Computed values

| compound | case | method | remark | second-lowest minority-spin Mo d conduction-band level, mean energy above the VBM [eV] | energy of the bottom of the second-lowest minority-spin molybdenum d level in the conduction band above the valence-band maximum [eV] | upper limit of the second-lowest minority-spin molybdenum d level inside the conduction band, above the VBM [eV] | occupation of the second-lowest minority-spin Mo d level in the CB [%] | Mo share of the second-lowest minority-spin Mo d level in the conduction band [%] |
|---|---|---|---|---|---|---|---|---|
| rutile GeO2 (P42/mnm) with Mo at 2.08% of the Ge positions and a dopant density of 7.5 × 10²⁰ /cm³ | periodic neutral impurities, r2SCAN lattice of the undoped host, spin-orbit coupling neglected | LAK on r2SCAN geometries | not checked against measurements | 4.43 | 4.38 | 4.48 | 0.0 | 64 |